| compound | space group | functional | result |
|---|---|---|---|
| Sr2CuO2ICl | I4mm | r²SCAN+rVV10 | sizes of spin moments (with spin-orbit coupling, Cu) 0.50 μB |
| strontium manganese tin oxide Sr2MnSnO6 | Fm-3m | r²SCAN+U | field gradient Vzz (Sr) 0.00 ×10²¹ V/m²; field gradient Vzz (Mn) -0.017 ×10²¹ V/m²; field gradient's asymmetry (Mn) 0.00; quadrupole coupling size (Mn) 0.140 MHz; highest NQR line (Mn) 0.042 MHz; field gradient Vzz (Sn) 0.022 ×10²¹ V/m² |